First-principles data

Formula & System & Theory & Remark & E_coads of both molecules before reaction, negative = bound [eV] & Overall reaction energy, from separated reactants to separated products [eV] & Reaction energy for the lowest-energy site found, between separated reactants and separated products [eV] & Energy of the adsorbed products relative to the separated reactants, before desorption [eV] & Combined desorption energy of both gas-phase products [eV] \\
\hline
α-cristobalite SiO2(101) with single silanols (one OH per surface Si) at 4.9 per nm² & reaction O-SbCl2* + H2O + H2O → O-SbCl(OH)* + HCl + H2O (co-reactant's ligand exchange; following O-H* + SbCl3 → O-SbCl2* + HCl; the grafted Sb is bonded to one O of the surface), A = 1.63 nm² per surface cell & RPBE//r2SCAN+rVV10 & not checked against measurements & -0.65 & 0.52 & 0.34 & -0.09 & 0.61 \\